Simulation summary

(0001) face of beta-Si3N4 carrying 6.0 NH2 and 6.0 NH groups per square nanometer, etch step (*N)SiF3 + H(g) → *N• + SiHF3(g) (H• breaking the last Si-N back bond, from the Si side; once the site has reacted with 2 HF), 1.50 nm² surface cell / HSE06-D3(BJ)//r²SCAN+rVV10 with a ωB97M-V cluster correction (remark: r2SCAN+rVV10 missed its lab check on barriers; a lower path may exist; any barrier to the etchant's arrival is left out; semilocal DFT tends to lower or remove radicals' barriers; the saddle covers only a later part of the step) / intrinsic activation barrier (referenced to the adsorbed reactants): 0.90 eV / ETS (relative to separated reactants): 0.94 eV / ΔE_overall (maximum of later-state minus earlier-state energy, incl. desorption): 0.94 eV
fluorinated monoclinic HfO2(-111), with 18.3 F per nm², reaction HfBr* + F* + SiBr4(g) → HfBr2* + SiFBr3(g) at a top Hf atom (originally bonded to 6 F; already out on the surface, 6.3 Å from its lattice site), in a rebuilt form of the surface, 1.31 nm² cell / HSE06-D3(BJ)//r²SCAN+rVV10 (remark: not checked against measurements; the surface has many rebuilt forms, and lower ones may exist; the surface is metastable, as it has a lower form) / energy change on ligand uptake: -0.29 eV